DFT results

According to r2SCAN meta-GGA, tetragonal CuHf<sub>2</sub>Pd<sub>3</sub> in P4mm has an EFG V<sub>zz</sub> (Cu) of -2.37 ×10²¹ V/m², an electric field gradient asymmetry η at the copper nucleus of 0.00, a Cu quadrupolar coupling magnitude of 12.6 MHz and a highest-frequency Cu NQR line of 6.31 MHz.
According to r2SCAN meta-GGA, Na2YWO4(PO4) in Ibca has a calculated minimum vertical band gap in the presence of SOC of 5.35 eV.
According to r2SCAN meta-GGA, Sc2Pd4GeSi in Amm2 has a shear modulus of 56.5 GPa, an E of 150 GPa, a Poisson's ratio σ of 0.33, a density of 7.88 g/cm^3, an inverse volume compressibility of 146 GPa and a universal anisotropy index (5G_V/G<sub>R</sub> + K<sub>V</sub>/K<sub>R</sub> − 6) of 1.5.
At the r2SCAN+rVV10 level, orthorhombic CsGdMnSe<sub>3</sub> in Cmcm shows an EFG V<sub>zz</sub> (Cs) of 5.31 ×10²¹ V/m², an electric field gradient asymmetry η at the cesium nucleus of 0.33, a Cs quadrupolar coupling magnitude of 0.441 MHz, a highest-frequency Cs NQR line of 0.093 MHz, an EFG V<sub>zz</sub> (Gd) of 6.45 ×10²¹ V/m² and an electric field gradient asymmetry η at the gadolinium nucleus of 0.45.
According to r2SCAN+rVV10, monoclinic Rb<sub>2</sub>Mn<sub>2</sub>C<sub>12</sub>O<sub>12</sub>·2H<sub>2</sub>O in P2<sub>1</sub>/c has a Mn quadrupolar coupling magnitude of 28.7 MHz and a highest-frequency Mn NQR line of 8.11 MHz.
According to r2SCAN meta-GGA, Ca3In3Al in C2/m has an E<sub>form</sub> of -0.50 eV per atom.
According to r2SCAN+rVV10, C12H9CoO4 in C2/c has a Co 3d orbital occupancy per atom of 7.5, a cobalt 3d band centre (filled states only, valence band top at zero) of -1.01 eV, a H 1s orbital occupancy per atom of 0.6, a hydrogen 1s band centre (filled states only, valence band top at zero) of -6.10 eV, a C 2p orbital occupancy per atom of 2.6 and a carbon 2p band centre (filled states only, valence band top at zero) of -4.68 eV.
According to r2SCAN+rVV10, triclinic C<sub>15</sub>H<sub>14</sub>FNO<sub>2</sub> in P-1 has an energy above the ground-state hull of 218 meV/atom, an atomization energy per atom of 5.05 eV per atom and a density of 1.44 g/cm^3.
According to r2SCAN meta-GGA, monoclinic GaIn<sub>2</sub>Sn<sub>2</sub> in C2/m has a volume per atom of 25.2 Å³ per atom.
At the r2SCAN meta-GGA level, orthorhombic AgPdSe<sub>4</sub>Sn in Imma shows a volume per atom of 24.0 Å³ per atom.
According to r2SCAN+rVV10, Cs2Cu2AuBr6 in C2/m has a Cu quadrupolar coupling magnitude of 33.3 MHz and a highest-frequency Cu NQR line of 17.5 MHz.
At the r2SCAN meta-GGA level, Ca3Pd4Ga7 in C2/m shows a mean atoms-in-molecules (AIM) basin volume for Ca of 13.4 Å3, a mean atoms-in-molecules (AIM) basin volume for Pd of 23.1 Å3 and a mean atoms-in-molecules (AIM) basin volume for Ga of 18.1 Å3.
At the r2SCAN+U level, monoclinic Cl<sub>3</sub>F<sub>2</sub>Pu<sub>2</sub> in C2/m shows a mean Bader charge on plutonium atoms of 1.94 e, a mean Bader charge on chlorine atoms of -0.76 e and a mean Bader charge on fluorine atoms of -0.80 e.
At the r2SCAN+rVV10 level, Hg2SBrCl in C2/m shows an EFG V<sub>zz</sub> (S) of -11.1 ×10²¹ V/m², an electric field gradient asymmetry η at the sulfur nucleus of 0.08, a S quadrupolar coupling magnitude of 18.6 MHz, a highest-frequency S NQR line of 9.29 MHz, an EFG V<sub>zz</sub> (Br) of 42.4 ×10²¹ V/m² and an electric field gradient asymmetry η at the bromine nucleus of 0.13.
According to r2SCAN meta-GGA, orthorhombic B<sub>2</sub>LaRhRu<sub>2</sub> in Cmmm has a La-5d N(E<sub>F</sub>) per eV per La atom of 0.28, a La-4f N(E<sub>F</sub>) per eV per La atom of 0.080, a Ru-4d N(E<sub>F</sub>) per eV per Ru atom of 0.81, a Rh-4d N(E<sub>F</sub>) per eV per Rh atom of 0.34 and a B-2p N(E<sub>F</sub>) per eV per B atom of 0.17.
At the r2SCAN meta-GGA level, MoNiP8 in P-31c shows a Ni quadrupolar coupling magnitude of 0.773 MHz and a highest-frequency Ni NQR line of 0.387 MHz.
According to r2SCAN+U, Ge2VO6 in C2/c has a valence-band effective DOS at 300 K of 3e+20 cm⁻³, a VB1–VB2 splitting in the spin channel of the VBM of 0.05 eV and an absolute energy difference between the majority- and minority-spin VBMs of 1.59 eV.
According to r2SCAN meta-GGA, orthorhombic CuY<sub>3</sub>Zn<sub>2</sub> in Cmmm has an Y-4d N(E<sub>F</sub>) per eV per Y atom of 1.07, a Cu-3d N(E<sub>F</sub>) per eV per Cu atom of 0.10 and a Zn-3d N(E<sub>F</sub>) per eV per Zn atom of 0.017.
According to r2SCAN+rVV10, monoclinic Br<sub>2</sub>Cl<sub>4</sub>K<sub>2</sub>Pu in C2/m has a μ<sub>0M</sub> of 0.17 T.
At the HSE06 hybrid DFT level, C6H5CuOS in P212121 shows a calculated band gap E<sub>g</sub> of 2.38 eV.
At the r2SCAN+rVV10 level, BaSrSnSe4 in Ama2 shows a selenium 4p band centre (filled states only, valence band top at zero) of -1.40 eV.
At the r2SCAN meta-GGA level, Ti5Zn in Cmmm shows a smallest titanium–titanium separation d<sub>min</sub> of 2.79 Å and a first-neighbor distance r(Ti–Zn) of 2.85 Å.
According to r2SCAN+rVV10, monoclinic Ba<sub>3</sub>In<sub>2</sub>Sb<sub>4</sub> in C2/m has a ρλ product along the least favorable axis of 920 ×10⁻¹⁶ Ω m².
At the r2SCAN meta-GGA level, tetragonal Au<sub>2</sub>OSr<sub>4</sub> in I4/mmm shows a mean atoms-in-molecules (AIM) basin volume for Sr of 21.1 Å3, a mean atoms-in-molecules (AIM) basin volume for Au of 49.2 Å3 and a mean atoms-in-molecules (AIM) basin volume for O of 17.0 Å3.
At the r2SCAN meta-GGA level, rhombohedral NbRh<sub>3</sub>Y<sub>2</sub> in R-3m shows an EFG V<sub>zz</sub> (Rh) of 10.4 ×10²¹ V/m² and an electric field gradient asymmetry η at the rhodium nucleus of 0.12.
According to r2SCAN meta-GGA, monoclinic BiIn<sub>2</sub>Mg<sub>8</sub> in C2/m has an In 5s orbital occupancy per atom of 1.6, a normalized first moment of the occupied In 5s projected density of states about E<sub>F</sub> of -5.54 eV, an In 5p orbital occupancy per atom of 3.3, a normalized first moment of the occupied In 5p projected density of states about E<sub>F</sub> of -2.73 eV, a Bi 6s orbital occupancy per atom of 1.9 and a normalized first moment of the occupied Bi 6s projected density of states about E<sub>F</sub> of -11.49 eV.
According to r2SCAN meta-GGA, monoclinic AsNiP<sub>2</sub>Si in Cm has an abs. cross section per particle volume (small sphere in water, 400–700 nm) of 10 μm²/μm³ and an abs. cross section per particle volume (small sphere in water, 700–1350 nm) of 7.5 μm²/μm³.
According to r2SCAN meta-GGA, tetragonal CuFeRh in P4/nmm has a Fe-3d N(E<sub>F</sub>) per eV per Fe atom of 0.39, a Rh-4d N(E<sub>F</sub>) per eV per Rh atom of 0.58 and a Cu-3d N(E<sub>F</sub>) per eV per Cu atom of 0.17.
At the HSE06 hybrid DFT level, monoclinic CeCs<sub>2</sub>Se<sub>4</sub>Sn in P2/m shows a calculated band gap E<sub>g</sub> of 0.79 eV.
At the r2SCAN+rVV10 level, CaSb2 in P21/m shows a mean Bader charge on calcium atoms of 1.39 e and a mean Bader charge on antimony atoms of -0.70 e.
According to HSE06 hybrid DFT, CdAl2I8 in C2/m has a calculated band gap E<sub>g</sub> of 3.28 eV.
According to r2SCAN meta-GGA, rhombohedral IrNi<sub>2</sub>Pt in R-3m has a net magnetization of 0.00 μB per atom.